First-principles data

Task: estimate the DFT (PBEsol) result for InAlP2 (P3m1).
Answer: static dielectric constant 11.8

Task: estimate the DFT (PBE) result for GeSi5C6 (P31m).
Answer: static dielectric constant 10.7

Q: What does DFT (PBEsol) give for Ba$_{2}$ZrSnO$_{6}$ (barium zirconium tin oxide) (P4/mmm, tetragonal) (biaxially strained by +3.6% in the (110) plane, cell otherwise fixed)?
A: The static dielectric constant is 66.6.

Q: What does DFT-LDA give for AlSb (F-43m) (-4.5% biaxial strain in the (001) plane)?
A: The static dielectric constant is 12.9.
Experiment gives unstrained AlSb (zincblende, F-43m) a static permittivity of 11.

Q: What does DFT-LDA give for ordered Ge$_{0.125}$Si$_{0.875}$C (P3m1, trigonal)?
A: The static dielectric constant is 10.4.

Q: What does DFT (PBEsol) give for CsKTe (cesium potassium telluride) (F-43m, cubic)?
A: The static dielectric constant is 6.5.

Q: What does DFT (PBEsol) give for ordered MgS$_{0.5}$Te$_{0.5}$ (P3m1, trigonal) (under biaxial strain of +2% in the (0001) plane)?
A: The static dielectric constant is 8.6.

Task: estimate the DFT (PBE) result for CdSnF$_{6}$ (cadmium tin fluoride) (R-3, rhombohedral) (under biaxial strain of +3% in the (0001) plane).
Answer: static dielectric constant 5.7

Q: What does DFT (PBEsol) give for MgZn$_{5}$S$_{6}$ (magnesium zinc sulfide) (Pmm2, orthorhombic)?
A: The static dielectric constant is 8.6.

Q: What does DFT (PBEsol) give for GeSiO4 (Cmmm) (-1.5% biaxial strain in the (001) plane)?
A: The static dielectric constant is 11.5.

Q: What does PBE+D3(BJ) give for tungsten(IV) sulfide (P6$_{3}$/mmc, hexagonal) (under biaxial strain of -0.5% in the (0001) plane)?
A: The static dielectric constant is 11.6.

Q: What does DFT (PBEsol) give for lithium hydride (Fm-3m, cubic) (+0.8% uniaxial strain parallel to [111])?
A: The static dielectric constant is 14.2.
When unstrained LiH (Fm-3m) is measured, the static permittivity is 13.2 (298 K, lithium-6 isotope).